DFT results

r2SCAN with HSE06 band edges run on PtTi on a-Al2O3 (remark: a learned potential made the glass; doubtful) finished: hole barrier = 4.389 eV
r2SCAN meta-GGA run on La3Ti on a-Al2O3 (remark: a learned potential made the glass) finished: work function of the parted electrode = 2.688 eV
r2SCAN+rVV10 run on Cc Cu2SiS3(010) on Pnma Sr3GeO(100) finished: work of separation = 1.41 J/m², shortest distance across = 2.52 Å, interface dipole = 2.51 eV
r2SCAN+rVV10 with HSE06 band edges run on monoclinic ScAl3N4(010) [wurtzite (11-20)]/HfO2(210) [Pca21] junction finished: valence offset (film less substrate) = 1.60 eV, conduction offset (film less substrate) = 0.60 eV
r2SCAN+rVV10 run on TaB(101) (CrB structure)–Sn(100) interface finished: work of separation = 2.33 J/m², work of adhesion (at most twice the metal's surface energy) = 1.19 J/m², contact angle = 0 degrees, spacing = 1.86 Å
r2SCAN+rVV10 run on hexagonal Be(0001) on a hexagonal Sc5Si3(0001) substrate finished: work of separation = 2.47 J/m², shortest distance across = 2.35 Å, contact potential = 1.21 eV
r2SCAN meta-GGA run on Lu3Ba on a-HfSiO4 (remark: a learned potential made the glass; this method failed a lab check: effective work function on HfO₂) finished: effective work function = 3.621 eV
r2SCAN meta-GGA run on C-for-N substitution at the Pt/GaN interface, Pt(001) on GaN(0001), 0.71×10¹⁴ atoms/cm² (remark: an idealized interface; this method failed its lab check on Si and Ge) finished: shift of the electron barrier (doped less clean) = 0.00 eV
r2SCAN meta-GGA run on largely disordered CaIr on a-HfO2 (remark: a learned potential made the glass) finished: work function of the parted electrode = 2.879 eV, unrelaxed work of separation = 3.533 J/m²
r2SCAN with HSE06's opening run on amorphous SiO2/largely crystalline HfO2 with a mixed oxide layer of 75% Sc and 25% Al (remark: a learned potential made the glass) finished: computed slab gap = 5.081 eV
r2SCAN+rVV10 with HSE06 band edges run on hexagonal Lu(0001) contact to 6H SiC(0001)B (remark: this method failed a lab check: a barrier's change between two metals on one substrate) finished: electron barrier = 1.23 eV, hole barrier = 1.69 eV
r2SCAN with HSE06 band edges run on TiPt3 on Cd2SeTe(001) (remark: this method failed its lab check) finished: electron barrier = 0.21 eV, hole barrier = 0.89 eV
r2SCAN+rVV10 with HSE06 band edges run on P-6m2 MoP(0001) on P63/mmc WS2(0001) (remark: this method failed a lab check: a barrier's change between two metals on one substrate) finished: electron barrier = 0.59 eV, hole barrier = 0.92 eV
r2SCAN+rVV10 with dielectric-dependent hybrid r2SCAN band edges run on tetragonal CuInS2(110)/tetragonal ZnSnP2(110) junction (remark: not checked against measurements) finished: valence offset (film less substrate) = -0.05 eV, conduction offset (film less substrate) = -0.68 eV
r2SCAN+rVV10 run on V-terminated V2AlC(0001) (211 MAX structure)–CoAl(110) interface finished: work of separation = 4.89 J/m², work of adhesion (at most twice the metal's surface energy) = 4.89 J/m², contact angle = 34 degrees, spacing = 2.12 Å
r2SCAN+rVV10 run on 1L-BiOCl supported on Sc(0001) (remark: the sheet didn't stay whole) finished: unrelaxed work of separation = 5.071 J/m², spacing = 1.809 Å, work function of the contact = 3.671 eV, change of vacuum level on adding the sheet = 1.087 eV
r2SCAN+rVV10 with HSE06 band edges run on Pm-3m NdHg(111) on C2/c Nb2O5(100) (remark: this method failed a lab check: a barrier's change between two metals on one substrate; 4f levels left out) finished: electron barrier = 0.23 eV, hole barrier = 3.88 eV
r2SCAN+rVV10 run on trigonal PtSe2(0001) on a monoclinic MgV2O6(001) substrate finished: shortest distance across = 2.97 Å, interface dipole = -0.33 eV
r2SCAN+rVV10 run on hexagonal MoTe2(0001) on an orthorhombic OsP2(010) substrate finished: work of separation = 0.53 J/m², shortest distance across = 3.05 Å, interface dipole = -0.65 eV
r2SCAN+rVV10 with HSE06 band edges run on vertical ZrS3/WSi2N4 heterostructure of monolayers (remark: this method failed a lab check: barrier for holes) finished: hole barrier from the lower sheet into the upper = 0.909 eV
r2SCAN+rVV10 run on VSi-terminated V3Si(001) (A15 structure)–CuZn(110) interface finished: work of separation = 3.32 J/m², work of adhesion (at most twice the metal's surface energy) = 3.23 J/m², contact angle = 0 degrees, spacing = 2.08 Å
r2SCAN meta-GGA run on Pb on 4H-SiC(0001) finished: interface energy = 1.95 J/m²
r2SCAN+rVV10 run on orthorhombic NiSi(001) on a cubic In2O3(100) substrate finished: shortest distance across = 1.62 Å
r2SCAN meta-GGA run on Cu_i at the Al0.25Ga0.75N/GaN(0001) heterointerface, 2.85×10¹⁴ atoms/cm² finished: energy relative to the main interface site (as an interstitial, in the interior of GaN) = 0.07 eV, energy relative to the main interface site (as an interstitial, in the interface) = 0.00 eV, energy relative to the main interface site (as an interstitial, in the interior of Al0.25Ga0.75N) = 0.04 eV